* amorphous InGaZnO₄ with 6.9 OH/nm², reaction O-H* + Si2Cl6 → O-Si(SiCl3)Cl2* + HCl (first ligand exchange; SiCl3 = trichlorosilyl), cell cross-section 1.16 nm² parallel to the surface: r2SCAN+rVV10 (remark: one patch of a glass that a learned potential made) H-Cl distance at the transition state (a bond that the reaction forms) 1.85 Å, Si-O distance at the transition state (a bond that the reaction forms) 1.69 Å, O-H distance at the transition state (a bond that the reaction breaks) 1.03 Å, Si-Cl distance at the transition state (a bond that the reaction breaks) 2.81 Å, lower bound on the transition state's imaginary frequency 94 cm-1
* hydroxylated monoclinic HfO₂(-111) slab carrying 2.3 bridging and 2.3 terminal OH groups per square nanometer, band of the antisymmetric Mo-C stretch of C bonded to Mo and O (mixed with the skeletal bend at Hf bonded to seven O; the higher in wavenumber of 2 such; 2 modes per cell) at the reacting site after the step Mo(CO)6 → Mo(CO)5* + CO, cell covering 1.3 square nanometres: rev-vdW-DF2 (remark: such values missed their lab check in r2SCAN+rVV10; the product may have lower forms) harmonic wavenumber (intensity-weighted mean) 439 cm-1
* α-cristobalite SiO₂(101) slab with single (Q3) silanols at a coverage of 4.9 nm⁻², O atom (bonded to C and Hf; one of 4 alike) of intact adsorbed Hf(OEt)4, adsorbate coverage of 0.61 per nm²: r2SCAN on r2SCAN+rVV10 geometries (remark: at best metastable, as a reacted form is lower) Bader charge of O (ground state) -1.23 e, Bader charge of O (with the core hole, counting its charge) -0.70 e, adsorbate's gain of Bader electrons with the core hole (which overstates the charge transfer) 0.07, range of the initial-state O 1s shifts over the like atoms (highest less lowest) 0.32 eV
* Ir growth on Ir(111) by thermal ALD, half-cycle A: IrCl(CO)₃, half-cycle B: H₂O₂, doses: 10 Pa for 2 s then 100 Pa for 10 s, with 5 s purges: a mean-field microkinetic model on rev-vdW-DF2 (worse than guessing on published processes) (remark: this model missed its lab check; the model has no sink for the precursor's carbon, so any that stays limits growth; the film may be impure; by-products leave only because the model's crowding weakens their binding; near this end, growth may be false, as it's under a layer whose volatility is assumed) lowest temperature of the ALD window (scanned from 50 to 400 °C) 200 °C